DFT results

Crystal, Space group, System, Theory, Result, experiment
magnesium hafnium oxide Mg2HfO4, "Imma, no. 74", -, r²SCAN+U, ρ_calc 5.90 g/cm^3; energy relative to the most stable decomposition products 66 meV atom⁻¹, -
MgV2O6, C2/m, -, PBE, ρ_calc 2.98 g/cm^3; energy relative to the most stable decomposition products -1 meV atom⁻¹; cohesive energy 5.91 eV per atom, -
tantalum manganese cobalt germanide TaMn4Co10Ge5, "R-3m, no. 166", -, r2SCAN, ρ_calc 9.48 g/cm^3; energy relative to the most stable decomposition products 20 meV atom⁻¹; cohesive energy 4.65 eV per atom; D(E_F) 0.21 per eV per atom, -
TlAgSe, P4/nmm, no spin, PBE, ρ_calc 8.10 g/cm^3; cohesive energy 2.64 eV per atom, "TlAgSe (TiNiSi type, Pnma): density 8.93 g/cm³ (X-ray diffraction)"
lutetium tantalum oxide Lu4Ta2O11, "Cm, no. 8", -, PBE, ρ_calc 9.75 g/cm^3; energy relative to the most stable decomposition products 39 meV atom⁻¹; cohesive energy 7.23 eV per atom, -
lithium nickel tungsten oxide Li2NiW2O8, "P-1, no. 2", -, PBE, ρ_calc 6.86 g/cm^3; energy relative to the most stable decomposition products 30 meV atom⁻¹; cohesive energy 5.82 eV per atom, -
layered LiCrO2, "R-3m, no. 166", -, r²SCAN+rVV10, ρ_calc 4.40 g/cm^3; energy relative to the most stable decomposition products -129 meV atom⁻¹; cohesive energy 5.24 eV per atom, -
Ba4(Se2)(HF2)2F4, "P-1, no. 2", -, r²SCAN+rVV10, ρ_calc 4.71 g/cm^3; energy relative to the most stable decomposition products 48 meV atom⁻¹; cohesive energy 4.75 eV per atom, -
tantalum iron boride TaFeB, "P-62m, no. 189", -, r2SCAN, ρ_calc 12.49 g/cm^3; cohesive energy 6.84 eV per atom; D(E_F) 0.48 per eV per atom, -
potassium gold selenide KAuSe, "Cmcm, no. 63", -, r2SCAN, ρ_calc 5.81 g/cm^3; cohesive energy 3.12 eV per atom, -
NaBiTi2O6, P4mm, -, r2SCAN, ρ_calc 5.99 g/cm^3; energy relative to the most stable decomposition products 60 meV atom⁻¹; cohesive energy 5.56 eV per atom, "Na0.5Bi0.5TiO3 (alloy, rhombohedral perovskite, R3c): density 6.01 g/cm³ (ceramic, X-ray density, powder XRD Rietveld)"
sodium silver iodide NaAgI2, "R-3m, no. 166", -, r2SCAN, ρ_calc 5.12 g/cm^3; energy relative to the most stable decomposition products 36 meV atom⁻¹; cohesive energy 2.48 eV per atom, -
Lu3BO6, Cmc21, -, PBE, ρ_calc 8.89 g/cm^3; energy relative to the most stable decomposition products 70 meV atom⁻¹; cohesive energy 6.97 eV per atom, -
calcium cadmium phosphide CaCdP8, "P1, no. 1", -, r2SCAN, ρ_calc 3.02 g/cm^3; energy relative to the most stable decomposition products 12 meV atom⁻¹; cohesive energy 3.39 eV per atom, -
FeBrF, "Cmmm, no. 65", -, r²SCAN+rVV10, ρ_calc 4.98 g/cm^3; energy relative to the most stable decomposition products 83 meV atom⁻¹; cohesive energy 3.89 eV per atom, -
sodium lanthanum tungsten oxide NaLaW2O8, "I4/m, no. 87", -, r2SCAN, ρ_calc 6.58 g/cm^3; energy relative to the most stable decomposition products 64 meV atom⁻¹; cohesive energy 6.32 eV per atom, -
silver selenide Ag2Se, "Fm-3m, no. 225", -, r2SCAN, ρ_calc 7.49 g/cm^3; energy relative to the most stable decomposition products 39 meV atom⁻¹; cohesive energy 2.85 eV per atom; D(E_F) 0.02 per eV per atom, "Ag2Se (P212121): cohesive energy 2.91 eV per atom (heats of formation); Ag2Se (orthorhombic, P212121): density 8.2 g/cm³"
KTeF7, "Cmcm, no. 63", -, r2SCAN, ρ_calc 2.49 g/cm^3; cohesive energy 3.37 eV per atom, -
Rb4BiSbCl12, "R-3m, no. 166", -, r²SCAN+rVV10, ρ_calc 3.45 g/cm^3; energy relative to the most stable decomposition products 12 meV atom⁻¹; cohesive energy 3.02 eV per atom, -
ordered MnTe0.75Se0.25, "I-42m, no. 121", -, r2SCAN, ρ_calc 4.78 g/cm^3; cohesive energy 3.45 eV per atom, -
palladium zinc phosphide Pd5ZnP, "P4/mmm, no. 123", -, r2SCAN, ρ_calc 10.13 g/cm^3; energy relative to the most stable decomposition products -13 meV atom⁻¹; cohesive energy 4.13 eV per atom; D(E_F) 0.30 per eV per atom, -
iron vanadium oxide FeVO4, "Cmcm, no. 63", -, r²SCAN+U, ρ_calc 3.96 g/cm^3, FeVO4 (phase not stated): density 3.65 g/cm³ (crystalline phase)
manganese rhodium oxide Mn2RhO6, "C2/m, no. 12", -, r²SCAN+U, ρ_calc 5.62 g/cm^3; energy relative to the most stable decomposition products 35 meV atom⁻¹; D(E_F) 0.11 per eV per atom, -
Ca2Zn2TiN4, R-3m, -, r2SCAN, ρ_calc 4.86 g/cm^3; energy relative to the most stable decomposition products 77 meV atom⁻¹; cohesive energy 4.39 eV per atom, -
ikaite (CaCO3·6H2O), -, -, r²SCAN+D3, ρ_calc 1.92 g/cm^3; energy relative to the most stable decomposition products -4 meV atom⁻¹, density 1.8 g/cm³ (293 K)
lithium cobalt bromide Li2CoBr4, "Cmmm, no. 65", -, r²SCAN+U, ρ_calc 4.04 g/cm^3; energy relative to the most stable decomposition products 6 meV atom⁻¹, -
potassium nickel tin oxide KNiSnO4, "P2/c, no. 13", -, r2SCAN, ρ_calc 4.60 g/cm^3; cohesive energy 4.46 eV per atom, -
S-MgCuAl2, -, -, r2SCAN, ρ_calc 3.63 g/cm^3; energy relative to the most stable decomposition products -27 meV atom⁻¹; cohesive energy 3.39 eV per atom; D(E_F) 0.27 per eV per atom, -
SrFeO2F, "Imma, no. 74", -, r2SCAN, ρ_calc 5.25 g/cm^3; energy relative to the most stable decomposition products 123 meV atom⁻¹; cohesive energy 5.25 eV per atom, -
LuBi2O4I, P4/mmm, -, optB86b-vdW, ρ_calc 8.99 g/cm^3; energy relative to the most stable decomposition products -34 meV atom⁻¹, -
Mg-Pd-Pt-Ag compound MgPdPtAg, "F-43m, no. 216", -, r2SCAN, ρ_calc 11.34 g/cm^3; energy relative to the most stable decomposition products 75 meV atom⁻¹; cohesive energy 4.02 eV per atom; D(E_F) 0.20 per eV per atom, -
In3AlN4, P21, -, r2SCAN, ρ_calc 6.30 g/cm^3; energy relative to the most stable decomposition products 28 meV atom⁻¹; cohesive energy 4.20 eV per atom, -